At the binary-encounter-Bethe (BEB) theory on G0W0 levels//ωB97X-D3(BJ) level, gaseous Ge(vinyl)3 (name: trivinylgermanium) (remark: not checked against measurements) shows a total electron-impact ionization cross section at 50 eV of 19.3 Å², a total electron-impact ionization cross section at 70 eV of 19.9 Å², a total electron-impact ionization cross section at 100 eV of 18.9 Å², a total electron-impact ionization cross section at 200 eV of 14.5 Å², a total electron-impact ionization cross section at 500 eV of 8.32 Å² and a total electron-impact ionization cross section at 1000 eV of 4.99 Å².
At the HSE06 on r²SCAN geometries level, an O atom (neighbours Ga at 1.89 Å (which has 4 O), Ga at 1.92 Å (4 O), Zn at 2.10 Å (4 O); 1.84 Å from the defect) at an O vacancy holding one H (charge +1; as H on metal; the missing O was bonded to 2 Ga and 1 Zn; nearest metals Ga at 1.7 Å, Zn at 2.2 Å, Ga at 2.2 Å, Zn at 2.8 Å and Ga at 3.2 Å) in amorphous multicomponent oxide with In, Ga and Zn cations in a mole ratio of 2:3:1 (remark: such values missed their lab check; a learned potential made the glass; includes a lasting rearrangement of the glass) shows a C_Q(¹⁷O) of 3.97 MHz and an asymmetry parameter η of the electric field gradient tensor of 0.34.
According to HSE06 on r²SCAN geometries, a Ga atom (neighbours O at 1.83, 1.85, 1.87 and 1.92 Å; nearest metal Ga at 3.13 Å; 2.21 Å from the defect) at interstitial H (charge +1; as a hydroxyl; nearest metals Ga at 2.2 Å, Ga at 2.4 Å, Zn at 2.5 Å, Zn at 2.7 Å and Zn at 2.9 Å) in amorphous oxide of Ga and Zn in the atomic ratio 1:2 (remark: such values missed their lab check; a learned potential made the glass) has a C_Q(⁷¹Ga) of 17.9 MHz and an asymmetry parameter η of the electric field gradient tensor of 0.60.
At the PBE0-D3(BJ)//ωB97X-D3(BJ) level, the gas-phase dissociative ionization e⁻ + GeH3(hmds) → GeH3⁺ + hmds + 2 e⁻ (hmds: bis(trimethylsilyl)amido) (remark: not checked against measurements) shows a thermodynamic threshold energy at 0 K of 11.67 eV.
At the r²SCAN+rVV10 level, the band of the skeletal bend at W bonded to five F and three Ru (mixed with the Ru-F stretch of F bonded to Ru and W; the lower in wavenumber of 2 such; one mode per cell) at the reacting site before the step WF5* → WF4* + F* (earlier: WF6 dissociates at its bond to F) on Ru(0001) with no preadsorbed species (slab model with a cell area of 1.0 nm²) (remark: such values missed their lab check in r2SCAN+rVV10) shows a harmonic wavenumber of 323 1/cm.
According to ωB97M-V/C-PCM//B3LYP-D4 with no outer waters and a literature proton hydration energy, the aqueous equilibrium [Pb(C2H5O7P2)(H2O)3]⁻ ⇌ [Pb(C2H4O7P2)(H2O)]²⁻ + 2 H2O + H⁺ (ligand, in any protonation state: 1-hydroxyethane-1,1-diphosphonate) (remark: the same calculation in ωB97M-V/SMD missed its lab check) has a pKa (25 °C) of 5.9.
According to harmonic transition-state theory on RPBE//rev-vdW-DF2, CH3CCH(a) → CH3CC(a) + H(a) on Ti5Si3(0001)-Si/Ti (remark: the program warned about an electronic state) has a log10 of the forward rate constant in s⁻¹ at 200 °C of 3.6, a log10 of the forward rate constant in s⁻¹ at 300 °C of 5.4, a log10 of the forward rate constant in s⁻¹ at 400 °C of 6.7, a log10 of the reverse rate constant in s⁻¹ at 300 °C, per site at unit coverages of -0.8 and a log10 of the reactive uptake coefficient per gas-surface collision at T = 300 °C of 0.0.
At the rev-vdW-DF2 level, an ordered monolayer of the carboxylic acid C9H18O2 (R-COOH → RCOO* + ½ H2, R = octyl) on bare WC(0001), ending in W (4.55 molecules per nm², 1 per cell) (remark: this kind of calculation missed its lab check; such tilts were far too large; a carboxylate has bent over, and binds through its carbon too) shows a tilt angle of the tails relative to the surface normal of 35 deg.